Simulation summary

At the PBEsol level, Sn-site Na in Sn6SiO8 in I-4m2, #119 (1 of 12 replaced) (remark: doubtful: the moment doesn't fit the electron count, so bands are partly filled on this k-mesh) shows a calculated largest energy gap near the Fermi level of 0.841 eV and a calculated HOMO-LUMO energy gap ΔE_HL of 0.000 eV.
At the r²SCAN level, Ta3As (tantalum arsenide) in P1, #1 shows a lattice parameter a of 5.121 Å, a unit-cell parameter b of 7.748 Å and a cell length c of 7.748 Å.
According to r2SCAN+SOC, Au-site Ag in intermetallic Pt6AuGa in P4/mmm, #123 (1 of 4 replaced) (remark: doubtful: it includes the strain energy of another functional's geometry) has a substitution energy of -0.1 eV.
At the r²SCAN level, Al-site Ge (site 2 of 2) in In2AlP3 (indium aluminum phosphide) in Pm, #6 (1 of 4 replaced) shows a lattice parameter a of 7.056 Å, a unit-cell parameter b of 4.108 Å, a cell length c of 9.959 Å, a ⟨d⟩ from the doped site to its 4 NNs of 2.451 Å and a ΔV/V (per-atom volumes) of 0.807 %.
At the vdW-DF-cx level, intermetallic CoNi5 in P2/m, #10 shows a net magnetic moment μ of 0.8 μB/atom.
At the HSE06 level, a neutral Br-site vacancy (5-fold site) in Cs5Br3I2 in C2/m, #12 (30-atom cell, μ_i = μ_i(pure element)) (remark: doubtful: it includes the strain energy of another functional's geometry) shows an E_f of 4.2 eV.
According to r²SCAN, intermetallic CaCo4In6(001) in I-42m, #121 (9.5 Å slab) has an average distance from each atom to its closest neighbor of 2.605 Å, a film thickness (nucleus to nucleus) of 9.155 Å and a min. internuclear distance of 2.313 Å.
According to PBEsol, a neutral Ni vacancy (12-fold site) in HfNi6Si4 in P-6m2 (33-atom cell) (remark: doubtful: the average over energy may be far from the value at the Fermi level itself, and can even change the other way) has an electronic density of states near the Fermi level (within about 0.4 eV) of 0.474 states/eV per atom.
At the rev-vdW-DF2 level, CrB-type YGe(110) (15.8 Å slab) (remark: doubtful: it includes the strain energy of another functional's geometry) shows an E_surf of 1.7 J/m².
At the HSE06 level, Ru-site Sb in B2 AlRu (1 of 16 replaced) shows an electronic density of states near the Fermi level (within about 0.4 eV) of 0.405 states/eV per atom.
According to WC, a (001) film of MgZrSb (about 7 Å thick (on the ordered crystal's own axes), with Y for the outermost Mg) has an E_vac − E_F of 2.7 eV.
According to OFR2, Sr2Cu6As5 (strontium copper arsenide) in I4/mmm, #139 has an electronic density of states near the Fermi level (within about 0.4 eV) of 0.302 states/eV per atom.
At the BEEF-vdW level, Ni substituting for Cu in SrYCuSeTe2 in Cmcm (1 in 6) (remark: doubtful: it includes the strain energy of another functional's geometry) shows a substitution energy of 0.6 eV.
According to HSE06, a neutral native Pb interstitial in Pb4S3Se in Pmmm, #47 (cell size N_atoms = 32) (remark: doubtful: the k-mesh, or the interpolation on it, may be too coarse) has a calculated HOMO-LUMO energy gap ΔE_HL of 0.051 eV.
At the PBEsol level, HfTi3MoIr3 in C2/c shows a formation energy per atom of -0.8 eV/atom.
At the r²SCAN level, the (001) surface of Sc2TiNbGe2 in P-4m2 (7.3 Å film) shows an electronic density of states near the Fermi level (within about 0.2 eV) of 0.503 states/eV per atom.